{"formula": "Sc4B3Bi", "sg": "P3m1", "xc": "DFT-r2SCAN", "computed bandgap [eV]": 0.00}
{"formula": "ScTi4Al15", "sg": "I4/m", "xc": "DFT-r2SCAN", "cell volume per atom [Å3/atom]": 16.0}
{"formula": "CrOsO4", "sg": "P21212", "xc": "DFT-HSE06", "computed bandgap [eV]": 1.90}
{"formula": "Be3AlN3", "sg": "P63/mmc", "xc": "DFT-r2SCAN", "cell volume per atom [Å3/atom]": 7.2}
{"formula": "CoInTeO5", "sg": "P21", "xc": "r²SCAN+U+rVV10", "cell volume per atom [Å3/atom]": 11.8}
{"formula": "boron oxyfluoride", "sg": "Cc", "xc": "r²SCAN+rVV10", "net magnetization [μ_B/atom]": 0.00}
{"formula": "BaPrZnSbO6", "sg": "R3", "xc": "DFT-r2SCAN", "ΔHf [eV atom⁻¹]": -2.48}
{"formula": "BaVO3", "sg": "Pm-3m", "xc": "DFT-r2SCAN", "density [g cm⁻³]": 6.44, "E_compound − E_competing phases [meV atom⁻¹]": 79, "cohesive energy (E_coh) [eV atom⁻¹]": 6.00, "DOS at the Fermi level [per eV per atom]": 0.30}